Simulation summary

formula; case; theory; remark; Al 2p3/2 binding energy shift relative to the substrate peak [eV]
AlN(0001) slab with three F adatoms per four first-layer Al atoms; "surface Al atom (bonded to 3 N, and to O of the adsorbate; 1.8 Å below the adsorbate-free surface's top heavy atom; Al-N 1.88 to 1.89 Å, Al-adsorbate O 1.77 Å) beside intact adsorbed acetylacetone (enol), θ = 1.00 nm⁻²"; HSE06 ΔSCF on r2SCAN+rVV10 geometries; "its lab check passed, but had no case like this; the slab has an unscreened polarization field; the slab's own field lowers the top's lines by roughly 0.55 eV against the substrate's; a bond of the surface opens"; 0.01
clean α-Al2O3(0001) slab; "surface Al atom (bonded to 3 O, and to Cl of the adsorbate; 0.4 Å above the adsorbate-free surface's top heavy atom; one of 3 alike) beside intact adsorbed GaCl3, θ = 0.73 nm⁻²"; HSE06 ΔSCF on r2SCAN+rVV10 geometries; its lab check passed, but had no case like this; 0.48